Computed values

rVV10 gives Y4Ni2SiGe3 (Cm) (remark: doubtful: it includes the strain energy of another functional's geometry) a formation energy referenced to the C2/m phases of Y2NiSi2 and Y2NiGe2 of 7.215 meV atom⁻¹.